Computed values

bare W(110), surface W atom (bonded to 10 W, and to C of the adsorbate; level with the adsorbate-free surface's top heavy atom) beside the adsorbed product of the step GaMe3 → GaMe2* + Me*, coverage 0.88 per nm² by r2SCAN ΔSCF on r2SCAN+rVV10 geometries (remark: its lab check passed, but had no case like this; the product may have lower forms) => core-level W 4f7/2 binding energy (from the Fermi level, calibrated to one measured line) 31.19 eV, core-level W 4f7/2 binding-energy shift (relative to the substrate's own line) -0.20 eV, initial-state part of the W 4f7/2 shift (relative to the substrate's own line) -0.09 eV, final-state (screening) part of the W 4f7/2 shift (relative to the substrate's own line) -0.11 eV